rev-vdW-DF2 predicts that the reaction Ir(acac)(CO)2* → Ir(acac)(CO)* + CO* on Ir(111) precovered with 11.2 Al per nm² (1.61 nm² cell, acac: acetylacetonate) (remark: the surface itself rearranges; the search may have missed a lower arrangement of the layer; a lower path, on which other bonds change too, may exist; DFT didn't follow the whole path) has an iridium-carbon distance in the activated complex (bond being broken) of 1.91 angstrom, a ν_imag of the transition state (magnitude, slab frozen) of 94 cm-1, a Bader charge on the adsorbate in the transition state (net) of -3.33 e and a ΔE_ZPE‡ for the forward reaction of 0.00 eV.